Computed values

The reaction RuCp2 → Ru(C5H5)* + C5H5* (RuCp2 = bis(cyclopentadienyl)ruthenium) on W(110) surface covered by half a monolayer of oxygen on triply coordinated sites in a (2×1) pattern (1.13 nm² cell) was studied in rev-vdW-DF2//r2SCAN+rVV10 (remark: r2SCAN+rVV10 missed its lab check on barriers; a lower path may exist; the saddle may be that of another motion), where its Ea from the adsorbed state equals 1.61 eV and its ETS − E(separated reactants) equals 0.99 eV.

The reaction [C2H3O2]* + MoO2Cl2 → Cl* + [C2H3O2]MoO2Cl* at a full inhibitor layer of acetic acid (bound by AcOH + OH* → C2H3O2* + H2O; 4.1 per nm²), less one molecule per cell, on a-MoO₃ with 4.1 OH/nm² (Mo native oxide model) (1.46 nm² cell, gas at 10 Pa) was studied in transition-state theory on HSE06-D3(BJ)//r2SCAN+rVV10 (remark: not checked against measurements; a structure isn't fully relaxed; from a constrained structure, not a true saddle; one patch of a glass that a learned potential made; the product can fall back, so it assumes a further step that takes 1 s; the reference layer relaxed to a lower form; with estimated vibrations), where its base-10 logarithm of the per-site net rate in s⁻¹ at 250 °C, assuming no competing reactions equals -4.6, its base-10 logarithm of the per-site net rate in s⁻¹ at 400 °C, assuming no competing reactions equals -6.7 and its base-10 logarithm of the per-site net rate in s⁻¹ at 550 °C, assuming no competing reactions equals -8.1.

Within transition-state theory on r2SCAN+rVV10, the reaction HfCl4 → HfCl3* + Cl* at a full inhibitor layer of aniline (bound by aniline → C6H6N* + ½ H2; 4.5 per nm²), less one molecule per cell, on clean (100) surface of TiN (1.78 nm² cell, gas at 10 Pa) (remark: not checked against measurements; from a constrained structure, not a true saddle; the top may be a constrained point on the way into the layer; with estimated vibrations) is found to have a log10(k_−1/s⁻¹) for the reverse step at 250 °C of -11.8 and a log10 of the reaction probability per surface collision at 250 °C of -3.3.

The reaction [C6H5N]H* + Hf(NMe2)4 → [C6H5N]Hf(NMe2)3* + HNMe2 (Hf(NMe2)4 = tetrakis(dimethylamido)hafnium) at a full inhibitor layer of aniline (bound by aniline → C6H6N* + H*; 1.7 per nm²), less one molecule per cell, on bare amorphous HfO2 (1.19 nm² cell, gas at 10 Pa) was studied in transition-state theory on r2SCAN+rVV10 (remark: not checked against measurements; one patch of a glass that a learned potential made; the reference layer relaxed to a lower form; with estimated vibrations), where its base-10 logarithm of the per-site net rate in s⁻¹ at 150 °C, assuming no competing reactions equals -2.3, its base-10 logarithm of the per-site net rate in s⁻¹ at 250 °C, assuming no competing reactions equals 0.6 and its base-10 logarithm of the per-site net rate in s⁻¹ at 350 °C, assuming no competing reactions equals 2.6.

Within optB88-vdW//r2SCAN+rVV10, the reaction Si-H* + Hf(NEtMe)4 → Si-Hf(NEtMe)3* + HNEtMe (Hf(NEtMe)4 = tetrakis(ethylmethylamido)hafnium) on (NH₂ + H)/Si(100)-(2×1) (1 NH₂ and 1 H per dimer, all NH₂ on the same side of the row) (1.18 nm² cell) (remark: r2SCAN+rVV10 missed its lab check on barriers; a lower path may exist; crowded by its periodic images) is found to have an Ea from the adsorbed state of 1.09 eV and an ETS − E(separated reactants) of -0.12 eV.

Within r2SCAN+rVV10, the reaction O-H* + Ru(EtCp)2 → O-Ru(EtCp)* + EtCpH (Ru(EtCp)2 = bis(ethylcyclopentadienyl)ruthenium) at a full inhibitor layer of (tert-butyl)(dimethylamino)dimethylsilane (bound by SiMe2(tBu)(NMe2) + H* → SiC6H15* + C2H7N; 2.1 per nm²) on amorphous SiO2 with 4.1 OH per nm² (1.45 nm² cell) (remark: an unconfirmed saddle; one patch of a glass that a learned potential made; the slab has a lower form) is found to have a TS bond length of the reacting H–C pair of 1.10 Å, a TS bond length of the reacting Ru–O pair of 3.03 Å, a TS bond length of the reacting O–H pair of 2.36 Å, a d(Ru–C)_TS, shortest of 5 reacting pairs of 2.16 Å and a reacting Ru-C distance at the transition state, longest of 5 of 2.47 Å.

Within RPBE//r2SCAN+rVV10, the reaction C9H22NO3Si* → C9H21NO3Si + H* at a full inhibitor layer of (3-aminopropyl)triethoxysilane (bound by APTES → SiC9H22NO3* + ½ H2; 1.3 per nm²) on clean ruthenium (0001) surface (1.57 nm² cell) (remark: r2SCAN+rVV10 missed its lab check on layers' densities and losses) is found to have a barrier height of 0.59 eV, an energy change of reaction, with the products still adsorbed of -0.19 eV, a reaction energy to the separated products of -0.62 eV and a desorption energy E_des of the gas-phase product of -0.43 eV.

The reaction Co(CO)3(NO) → Co(CO)2(NO)* + CO* at a full inhibitor layer of butanethiol (bound by BuSH → C4H9S* + ½ H2; 6.1 per nm²) on bare Cu(111) (1.48 nm² cell, gas at 10 Pa) was studied in transition-state theory on optB88-vdW//r2SCAN+rVV10 (remark: not checked against measurements; from a constrained structure, not a true saddle; the inhibitors move aside, over an unknown barrier; with estimated vibrations), where its log10 of the forward rate constant from the adsorbed state (s⁻¹) at 250 °C equals -25.2.

The reaction WOCl4 → WOCl3* + Cl* at a full inhibitor layer of aniline (bound by aniline + OH* → C6H6N* + H2O; 4.5 per nm²) on amorphous Al2O3 with 7.2 OH per nm² (1.11 nm² cell, gas at 10 Pa) was studied in transition-state theory on rev-vdW-DF2//r2SCAN+rVV10 (remark: not checked against measurements; from a constrained structure, not a true saddle; one patch of a glass that a learned potential made; the final products' energy is unknown; the slab has a lower form; with estimated vibrations), where its base-10 logarithm of the per-site net rate in s⁻¹ at 250 °C, assuming no competing reactions equals -41.3, its base-10 logarithm of the per-site net rate in s⁻¹ at 400 °C, assuming no competing reactions equals -32.5 and its base-10 logarithm of the per-site net rate in s⁻¹ at 550 °C, assuming no competing reactions equals -26.9.

Within optB88-vdW//r2SCAN+rVV10, the reaction N-H* + Ru(EtCp)2 → N-Ru(EtCp)* + EtCpH (Ru(EtCp)2 = bis(ethylcyclopentadienyl)ruthenium) at a full inhibitor layer of 1,2-ethanedithiol (bound by ethanedithiol + NH2* → C2H5S2* + NH3; 3.4 per nm²) on a-Si₃N₄ with 4.3 NH₂/nm² and 4.3 NH/nm² (1.16 nm² cell) (remark: not checked against measurements; its edge-sharing tetrahedra may be unusually reactive; one patch of a glass that a learned potential made; the reference layer relaxed to a lower form; the slab has a lower form) is found to have a reaction energy from the separated reactants to the adsorbed products of 1.63 eV.